First-principles data

r2SCAN run on monoclinic MgHf2Nb3N6 (magnesium hafnium niobium nitride) (C2/m, No. 12) finished: ħω_p = 4.57 eV, Fermi velocity vF (rms) = 5.14 ×10⁵ m/s, ρ·λ = 13.6 ×10⁻¹⁶ Ω m², ωp,min = 2.78 eV, maximum plasma energy ħω_p = 5.58 eV, resistivity scaling figure of merit ρλ for the best axis = 9.65 ×10⁻¹⁶ Ω m²
r2SCAN run on rhombohedral Y-Cu-In compound YCu9In2 (R-3m, No. 166) finished: ħω_p = 4.72 eV, Fermi velocity vF (rms) = 5.56 ×10⁵ m/s, ρ·λ = 13.5 ×10⁻¹⁶ Ω m², ωp,min = 4.45 eV, maximum plasma energy ħω_p = 5.22 eV, resistivity scaling figure of merit ρλ for the best axis = 11.2 ×10⁻¹⁶ Ω m²
r2SCAN run on monoclinic Y-Zn compound Y5Zn2 (C2/c, No. 15) finished: ħω_p = 1.64 eV, Fermi velocity vF (rms) = 2.11 ×10⁵ m/s, ρ·λ = 40.9 ×10⁻¹⁶ Ω m², ωp,min = 1.42 eV, maximum plasma energy ħω_p = 2.00 eV, resistivity scaling figure of merit ρλ for the best axis = 28.0 ×10⁻¹⁶ Ω m²
r2SCAN run on La2ZnGa4Al3 (P-4m2) finished: ħω_p = 4.35 eV, Fermi velocity vF (rms) = 7.58 ×10⁵ m/s, ρ·λ = 21.0 ×10⁻¹⁶ Ω m², ωp,min = 3.17 eV, maximum plasma energy ħω_p = 4.84 eV, resistivity scaling figure of merit ρλ for the best axis = 18.0 ×10⁻¹⁶ Ω m²
r2SCAN run on tetragonal Sr-Pd-Au-Sn compound Sr2PdAu3Sn4 (P-4m2, No. 115) finished: ħω_p = 5.03 eV, Fermi velocity vF (rms) = 7.42 ×10⁵ m/s, ρ·λ = 15.1 ×10⁻¹⁶ Ω m², ωp,min = 3.89 eV, maximum plasma energy ħω_p = 5.52 eV, resistivity scaling figure of merit ρλ for the best axis = 12.5 ×10⁻¹⁶ Ω m²
r2SCAN run on orthorhombic YCr2C2 (yttrium chromium carbide) (Fddd, No. 70) finished: ħω_p = 1.98 eV, Fermi velocity vF (rms) = 2.29 ×10⁵ m/s, ρ·λ = 31.0 ×10⁻¹⁶ Ω m², ωp,min = 1.68 eV, maximum plasma energy ħω_p = 2.29 eV, resistivity scaling figure of merit ρλ for the best axis = 24.6 ×10⁻¹⁶ Ω m²
r2SCAN run on monoclinic Ta-Pd-Pt compound Ta2Pd5Pt5 (C2/m, No. 12) finished: ħω_p = 2.88 eV, Fermi velocity vF (rms) = 3.22 ×10⁵ m/s, ρ·λ = 21.1 ×10⁻¹⁶ Ω m², ωp,min = 2.67 eV, maximum plasma energy ħω_p = 3.13 eV, resistivity scaling figure of merit ρλ for the best axis = 18.0 ×10⁻¹⁶ Ω m²
r2SCAN run on rhombohedral Sr-Ag-Al compound Sr2Ag12Al5 (R-3m, No. 166) finished: ħω_p = 4.05 eV, Fermi velocity vF (rms) = 6.81 ×10⁵ m/s, ρ·λ = 21.9 ×10⁻¹⁶ Ω m², ωp,min = 3.92 eV, maximum plasma energy ħω_p = 4.30 eV, resistivity scaling figure of merit ρλ for the best axis = 20.4 ×10⁻¹⁶ Ω m²
r2SCAN run on LaPt2Ge3 (I4/mmm) finished: ħω_p = 4.02 eV, Fermi velocity vF (rms) = 4.66 ×10⁵ m/s, ρ·λ = 15.3 ×10⁻¹⁶ Ω m², ωp,min = 2.98 eV, maximum plasma energy ħω_p = 4.46 eV, resistivity scaling figure of merit ρλ for the best axis = 12.7 ×10⁻¹⁶ Ω m²
r2SCAN run on tetragonal Y5ZnSe4 (yttrium zinc selenide) (I4/m, No. 87) finished: ħω_p = 2.52 eV, Fermi velocity vF (rms) = 4.38 ×10⁵ m/s, ρ·λ = 36.7 ×10⁻¹⁶ Ω m², ωp,min = 2.44 eV, maximum plasma energy ħω_p = 2.68 eV, resistivity scaling figure of merit ρλ for the best axis = 31.2 ×10⁻¹⁶ Ω m²
r2SCAN run on orthorhombic ScFe4Ge6 (scandium iron germanide) (Fmm2, No. 42) finished: ħω_p = 0.65 eV, Fermi velocity vF (rms) = 1.48 ×10⁵ m/s, ρ·λ = 184 ×10⁻¹⁶ Ω m², ωp,min = 0.40 eV, maximum plasma energy ħω_p = 0.90 eV, resistivity scaling figure of merit ρλ for the best axis = 101 ×10⁻¹⁶ Ω m²
r2SCAN+rVV10 run on rhombohedral La2AsS (R-3m, No. 166) finished: ħω_p = 4.16 eV, Fermi velocity vF (rms) = 7.12 ×10⁵ m/s, ρ·λ = 20.8 ×10⁻¹⁶ Ω m², ωp,min = 3.95 eV, maximum plasma energy ħω_p = 4.56 eV, resistivity scaling figure of merit ρλ for the best axis = 17.6 ×10⁻¹⁶ Ω m²
r2SCAN run on tetragonal Ba-Ca-La-Ni compound BaCaLa2Ni (P4/mmm, No. 123) finished: ħω_p = 2.53 eV, Fermi velocity vF (rms) = 3.41 ×10⁵ m/s, ρ·λ = 27.4 ×10⁻¹⁶ Ω m², ωp,min = 2.18 eV, maximum plasma energy ħω_p = 2.68 eV, resistivity scaling figure of merit ρλ for the best axis = 24.5 ×10⁻¹⁶ Ω m²
r2SCAN run on orthorhombic Y-Pd-Cu compound Y4PdCu3 (Pmm2, No. 25) finished: ħω_p = 3.59 eV, Fermi velocity vF (rms) = 3.93 ×10⁵ m/s, ρ·λ = 16.1 ×10⁻¹⁶ Ω m², ωp,min = 2.81 eV, maximum plasma energy ħω_p = 3.99 eV, resistivity scaling figure of merit ρλ for the best axis = 12.6 ×10⁻¹⁶ Ω m²
r2SCAN run on monoclinic Mg-Ag-Al compound Mg3Ag4Al2 (C2/m, No. 12) finished: ħω_p = 6.29 eV, Fermi velocity vF (rms) = 10.2 ×10⁵ m/s, ρ·λ = 13.4 ×10⁻¹⁶ Ω m², ωp,min = 5.84 eV, maximum plasma energy ħω_p = 6.54 eV, resistivity scaling figure of merit ρλ for the best axis = 12.0 ×10⁻¹⁶ Ω m²
r2SCAN run on rhombohedral Ba-Mg-Ag-Ga compound Ba2Mg6AgGa (R-3m, No. 166) finished: ħω_p = 2.70 eV, Fermi velocity vF (rms) = 4.08 ×10⁵ m/s, ρ·λ = 28.6 ×10⁻¹⁶ Ω m², ωp,min = 2.01 eV, maximum plasma energy ħω_p = 2.98 eV, resistivity scaling figure of merit ρλ for the best axis = 23.9 ×10⁻¹⁶ Ω m²
r2SCAN+rVV10 run on monoclinic Ca-Sc-Bi compound Ca2Sc3Bi4 (P21/c, No. 14) finished: ħω_p = 0.95 eV, Fermi velocity vF (rms) = 1.54 ×10⁵ m/s, ρ·λ = 92.5 ×10⁻¹⁶ Ω m², ωp,min = 0.92 eV, maximum plasma energy ħω_p = 0.98 eV, resistivity scaling figure of merit ρλ for the best axis = 88.1 ×10⁻¹⁶ Ω m²
r2SCAN+rVV10 run on hexagonal Ca-Pd-Bi compound Ca6PdBi2 (P-62m, No. 189) finished: ħω_p = 1.50 eV, Fermi velocity vF (rms) = 2.39 ×10⁵ m/s, ρ·λ = 63.2 ×10⁻¹⁶ Ω m², ωp,min = 0.90 eV, maximum plasma energy ħω_p = 2.26 eV, resistivity scaling figure of merit ρλ for the best axis = 33.6 ×10⁻¹⁶ Ω m²
r2SCAN run on tetragonal Fe-Pd-Au compound Fe2Pd9Au (P4/mmm, No. 123) finished: ħω_p = 4.83 eV, Fermi velocity vF (rms) = 4.50 ×10⁵ m/s, ρ·λ = 12.5 ×10⁻¹⁶ Ω m², ωp,min = 4.46 eV, maximum plasma energy ħω_p = 5.00 eV, resistivity scaling figure of merit ρλ for the best axis = 11.0 ×10⁻¹⁶ Ω m²
r2SCAN run on Y2Mn17C3 (R3) finished: ħω_p = 1.12 eV, Fermi velocity vF (rms) = 0.91 ×10⁵ m/s, ρ·λ = 39.0 ×10⁻¹⁶ Ω m², ωp,min = 0.97 eV, maximum plasma energy ħω_p = 1.19 eV, resistivity scaling figure of merit ρλ for the best axis = 35.2 ×10⁻¹⁶ Ω m²
r2SCAN run on tetragonal Hf-Mo-Ga compound Hf2MoGa5 (I4/mmm, No. 139) finished: ħω_p = 5.09 eV, Fermi velocity vF (rms) = 6.00 ×10⁵ m/s, ρ·λ = 12.4 ×10⁻¹⁶ Ω m², ωp,min = 4.14 eV, maximum plasma energy ħω_p = 5.50 eV, resistivity scaling figure of merit ρλ for the best axis = 10.8 ×10⁻¹⁶ Ω m²
r2SCAN run on orthorhombic La2Pd3P (lanthanum palladium phosphide) (Fmmm, No. 69) finished: ħω_p = 2.22 eV, Fermi velocity vF (rms) = 3.66 ×10⁵ m/s, ρ·λ = 40.1 ×10⁻¹⁶ Ω m², ωp,min = 1.48 eV, maximum plasma energy ħω_p = 2.69 eV, resistivity scaling figure of merit ρλ for the best axis = 29.3 ×10⁻¹⁶ Ω m²
r2SCAN+rVV10 run on monoclinic GeIrSe4 (C2/m, No. 12) finished: ħω_p = 2.42 eV, Fermi velocity vF (rms) = 2.41 ×10⁵ m/s, ρ·λ = 22.7 ×10⁻¹⁶ Ω m², ωp,min = 1.78 eV, maximum plasma energy ħω_p = 3.11 eV, resistivity scaling figure of merit ρλ for the best axis = 14.2 ×10⁻¹⁶ Ω m²
r2SCAN run on SrAu8Al4 (I4/mmm) finished: ħω_p = 5.28 eV, Fermi velocity vF (rms) = 7.86 ×10⁵ m/s, ρ·λ = 14.5 ×10⁻¹⁶ Ω m², ωp,min = 5.17 eV, maximum plasma energy ħω_p = 5.50 eV, resistivity scaling figure of merit ρλ for the best axis = 13.3 ×10⁻¹⁶ Ω m²